Computed values

Ga3ZnMn4 (C2, No. 5) by r²SCAN => theoretical electronic band gap 0.0 eV